Calculated properties

1. F6 Na1 Re1 in Fm-3m: SevenNet-0 (machine-learned potential) compression modulus 26 GPa
2. Fe4 Pd3 Pt1 in Cmmm: BEEF-vdW average DOS within approximately ±0.4 eV of the Fermi level 0.770 states/eV per atom, spin polarization around the Fermi energy -61.72 %, largest atomic spin magnetic moment 2.959 μB
3. karrooite (MgTi2O5) in Cmcm, Ga substituting for Mg, 1 in 6: MS1 cell spin magnetic moment 1 μB, largest atomic spin magnetic moment 0.114 μB
4. WRh2Co, (100) film, about 8 Å thick ({0001} on the underlying hexagonal axes), with Cu for the outermost Co: HISS (remark: doubtful: a missing or small moment may come from starting with too little spin, or none) average DOS within approximately ±0.2 eV of the Fermi level 0.367 states/eV per atom
5. Ag1 In4(110) surface in I4/mmm, thickness t = 7.0 Å: DFT-PBEsol calculated VBM–CBM gap 0.00 eV
6. Al1 As1 Se1 Zn1 in R3m: DFT (r2SCAN) calculated minimum vertical band gap 2.002 eV
7. Al2 C2 Nb1 Zr3 in P3m1: PET-OMAD-S (machine-learned potential) c<sub>44</sub> 91.53 GPa, Poisson's ratio (Voigt–Reuss–Hill average) 0.223, longitudinal wave velocity of the polycrystalline aggregate 6.419 km/s, aggregate shear-wave velocity V<sub>S</sub> 3.834 km/s, Debye characteristic temperature from elastic data 499.4 K
8. Al8 Rh1 Ru3 in Immm: DFT (r2SCAN) mean interatomic distance between rhodium and its 14 nearest neighbouring atoms 2.794 Å
9. yttrium monoaluminate perovskite, H<sub>O</sub> (5-fold site), 4.17% H substitution: DFT (r2SCAN) cell spin magnetic moment 1 μB, largest atomic spin magnetic moment 0.116 μB
10. RuNi4 in I4/m: r2SCAN+rVV10 formation energy from the elements 0.11 eV/atom
11. Co1 Ge4 Ir2(001) surface in C2/m, thickness t = 11.1 Å: DFT (r2SCAN) average DOS within approximately ±0.2 eV of the Fermi level 0.468 states/eV per atom
12. cubic Laves phase NpIr<sub>2</sub>, Sr<sub>Np</sub>, 1-in-8 replacement: DFT (r2SCAN) average DOS within approximately ±0.4 eV of the Fermi level 1.014 states/eV per atom, spin polarization around the Fermi energy 44.59 %, cell spin magnetic moment 25.14 μB, largest atomic spin magnetic moment 3.580 μB
13. CdHg4Se2Te3 in F222: DFT (r2SCAN) cell length a 6.431 Å, cell length b 6.434 Å, lattice parameter c 31.91 Å
14. Hg2 U1(10-10) surface in P6/mmm, thickness t = 17.6 Å: SevenNet-l3i5 (machine-learned potential) surface energy σ 0.87 J m-2
15. CdHg2S2Se in Cmc21, (010) surface, 3.6 Å film: SG4 ionisation energy 5.36 eV
16. C2 Mo1 U1(010) surface in Pnma, thickness t = 7.9 Å: DFT-PBEsol average DOS within approximately ±0.2 eV of the Fermi level 1.434 states/eV per atom
17. Al1 Mo1 Ta1 Ti1 in P4mm, Nb<sub>Ta</sub>, 1-in-8 replacement: r2SCAN+SOC average DOS within approximately ±0.4 eV of the Fermi level 0.525 states/eV per atom
18. As5 Ga6 P1(100) surface in C2, thickness t = 6.0 Å: DFT (r2SCAN) calculated minimum vertical band gap 0.580 eV
19. Al1 Fe2(0001) surface in P-3m1, thickness t = 5.1 Å: DFT (r2SCAN) net spin moment 1.76 μB/atom
20. Ge4SeTe3 in Cm, neutral Ge-on-Te antisite (site 2 of 3), 32-atom cell: hybrid DFT (HSE06) calculated largest energy gap near the Fermi level 0.360 eV, calculated energy separation between the highest filled and lowest empty states 0.000 eV
21. Ga3 Ge1 Sr4 in Pmm2, neutral O<sub>i</sub>, supercell size: 32 atoms, reference: pure elements: r2SCAN+D3(BJ) (remark: doubtful: it includes the strain energy of another functional's geometry) formation energy -4.63 eV
22. Ag4 Mg5 Zn1(110) surface in P4/mmm, thickness t = 9.4 Å: DFT-PBEsol surface energy σ 0.93 J m-2
23. Al4 Pd1 Y5 in P4/mmm: hybrid DFT (HSE06) (remark: doubtful: it includes the strain energy of another functional's geometry) formation energy from the elements -0.60 eV/atom
24. Ag3 N1 O3 Se1 in R3c, Sn<sub>Se</sub>, 1-in-4 replacement: hybrid DFT (HSE06) (remark: doubtful: it includes the strain energy of another functional's geometry) substitutional energy 1.25 eV
25. In1 Pd3 in Pm-3m, Sr<sub>In</sub>, 1-in-8 replacement: r2SCAN+SOC average DOS within approximately ±0.4 eV of the Fermi level 0.690 states/eV per atom
26. C5 Ta2 Ti3 in R-3m, neutral V<sub>C</sub> (next to 3 Ta and 3 Ti), 40-atom simulation cell: DFT-PBEsol average DOS within approximately ±0.4 eV of the Fermi level 0.268 states/eV per atom
27. La2HFCl4 in C2/m: rVV10 Hill shear modulus 17.00 GPa, modulus of elasticity (Hill average) 43.22 GPa, frequency of the highest optical mode at Γ in the computed cell 1101 cm⁻¹, energy relative to the composition-weighted average of LaHCl<sub>2</sub> and LaFCl<sub>2</sub> in their P63/mmc forms 2.631 meV per atom, Poisson's ratio (Voigt–Reuss–Hill average) 0.271
28. Ir3 Mo2 Pt3 in Pm: hybrid DFT (HSE06) average DOS within approximately ±0.4 eV of the Fermi level 0.678 states/eV per atom
29. Al3 La1 Pd2 in P6/mmm, In<sub>Al</sub>, 5.56% In substitution: DFT (r2SCAN) cell length a 5.510 Å, lattice parameter c 4.271 Å, average nearest-neighbor distance at the 8-coordinate dopant site 2.799 Å, volume change per atom 1.038 %
30. Sr3Bi2 in R-3, Te substituting for Bi, 8.33% Te: r2SCAN+D3(BJ)-ATM cell spin magnetic moment 0.999 μB, largest atomic spin magnetic moment 0.047 μB
31. Au5Ag2In6Sb2 in P1, Sn substituting for In (site 4 of 6), 1 in 12: r2SCAN+SOC (remark: doubtful: it includes the strain energy of another functional's geometry) substitutional energy 0.41 eV
32. Ag1 Y3 Zn2 in P4/mmm: DFT-PBEsol power reflection coefficient at 589 nm 57.94 %, n(589 nm) 2.185, extinction coefficient k at 589 nm 3.261, n(193 nm) 1.416, extinction coefficient k at 193 nm 2.098